Simulation summary

Within r2SCAN, cleavage fracture on a (10-10) plane decorated with Ge_Al substitutional defects in AlN (#186) (B4 structure, planar density of germanium atoms 1.62/nm², equivalent to 1 in 4 primitive cells of the plane, zero net cell charge, atomic layers 1.79 Å apart at the cleavage plane, each half ending in Al and N) (remark: not checked against measurements; may depend on the slab's thickness) is found to have an E_seg per Ge atom (bulk → relaxed cleavage surface, negative values weaken cohesion) of -2.93 eV, a relative change in relaxed work of separation with respect to the pure crystal of -15.7 % and an ideal work of separation to form two relaxed surfaces of 4.08 J m⁻².